First-principles data

Crystal	Symmetry	Case	Method	Remark	Result
β-gallium sesquioxide	C2/m	Ca–Be complex (CaGa–BeGa), charge 0, on the Ga site with 4 O at 1.84 to 1.87 Å and the Ga site with 6 O at 1.94 to 2.08 Å, atom: Be with 4 O at 1.57 to 1.72 Å, part of the defect	r2SCAN ΔSCF	such values missed their lab check, which had only other elements; functionals differ on Be's initial-state shifts	initial-state Be 1s binding-energy shift with respect to the Be_Ga defect with charge -1 0.86 eV; final-state contribution to the Be 1s core-level shift relative to Be on the Ga site in charge state -1 0.09 eV
zinc-blende InP	F-43m	Be on In's site next to Sn on In's site, charge 0, atom: Be with 4 P at 2.23 to 2.30 Å, part of the defect	r2SCAN ΔSCF	such values missed their lab check, which had only other elements; one k-point can split like atoms by about 0.3 eV; functionals differ on Be's initial-state shifts	initial-state Be 1s binding-energy shift with respect to the Be_In defect with charge -1 0.31 eV; final-state contribution to the Be 1s core-level shift relative to Be on the In site in charge state -1 0.01 eV